Calculated properties

Task: estimate the LAK on r2SCAN geometries result for an O atom (bonded to 1 In and 2 Zn; 2.97 Å from the defect) at interstitial H (charge -1; as H on metal; nearest metals Zn at 1.6 Å, In at 2.0 Å, Ga at 2.9 Å, Ga at 3.1 Å and In at 3.3 Å) in low-density amorphous InGaZnO$_4$ (5.24 g/cm³) (remark: such values missed their lab check; a learned potential made the glass; usually not the lowest form at this charge).
Answer: NQCC C_Q for ¹⁷O 5.36 MHz